| Formula | Symmetry | Theory | γ_surf [J/m2] |
|---|---|---|---|
| Al1 Nb1 Os1 Tc1 (210) surface | F-43m, no. 216 | DFT-r2SCAN | 2.91 |
| Ag3 Se2 Ta1 Te2 (110) surface | F-43m, no. 216 | r2SCAN+rVV10 | 0.37 |